Computed values

1. fluorite-type NiSi2 in Fm-3m, diffusion of nickel-site zinc via nickel vacancies: r²SCAN (remark: In r2SCAN the search met a form with two or more host atoms on other elements' sites, 3.2 eV under the path's top) migration barrier (in all three dimensions) 3.55 eV, top of the highest hop in which the guest moves 3.23 eV
2. polar orthorhombic HfO2 in Pca21, iron hopping between interstitial positions, charge state +3, unpaired electrons: 1: r²SCAN (remark: If the spin changes on the way, to 5 unpaired electrons, the barrier in r2SCAN could be as low as 2.20 eV; If the spin changes on the way, to 5 unpaired electrons, the barrier in HSE06 could be as low as 2.04 eV; If the spin changes on the way, to 3 unpaired electrons, the barrier in r2SCAN in the smaller cell could be as low as 2.30 eV) migration barrier (along [0 0 1]) 3.11 eV, upper bound on the migration barrier (within the (0 1 0) plane) 3.51 eV
3. garnet Y3Al5O12 in Ia-3d, tantalum hopping between interstitial positions, charge state +2, unpaired electrons: 1: r²SCAN (remark: By the program's test, r2SCAN's top is a crossing of two electronic states, and not a smooth saddle) migration barrier (in all three dimensions) 1.66 eV
4. zircon-type HfSiO4, magnesium hopping between interstitial positions, charge state +2: HSE06 (remark: this method missed its lab check) migration barrier (along [0 0 1]) 0.33 eV
5. MgNb2O6 in Pbcn, vacancy-mediated magnesium self-diffusion, ion charge: 2, path: the easiest: HSE06 on a learned potential's paths migration barrier 1.54 eV
6. Ti2InN in P63/mmc, N migration by the vacancy mechanism, path: the easiest: r²SCAN on a learned potential's paths migration barrier 3.32 eV
7. B2 FeCo in Pm-3m, Co migration by the interstitial mechanism, path: the easiest: r²SCAN on a learned potential's paths migration barrier 0.34 eV
8. TiW3 in Fm-3m, vacancy-mediated tungsten self-diffusion, path: the easiest: r²SCAN on a learned potential's paths migration barrier 2.68 eV
9. rutile GeO2 in P42/mnm, lithium hopping between interstitial positions, charge state +1: r²SCAN migration barrier (along [0 0 1]) 0.00 eV, upper bound on the migration barrier (in all three dimensions) 2.46 eV
10. rhombohedral YOF, lithium hopping between interstitial positions, charge state +1: r²SCAN (remark: The lowest form's or the saddle's largest moves, in the smaller cell and then in HSE06, add up to over 0.8 Å, so HSE06's value is less sure; this method missed its lab check) migration barrier (within the (0 0 1) plane) 1.99 eV
11. zincblende ZnS in F-43m, tantalum hopping between interstitial positions, charge state +4, unpaired electrons: 1: r²SCAN (remark: In r2SCAN a form with the displaced host atom further from the guest, or the host further rearranged, lies up to 0.2 eV below the lowest compact form) migration barrier (in all three dimensions) 1.05 eV
12. CdTe, helium hopping between interstitial positions, charge state 0: RPA+ on HSE06's orbitals (remark: this method missed its lab check) migration barrier (in all three dimensions) 0.41 eV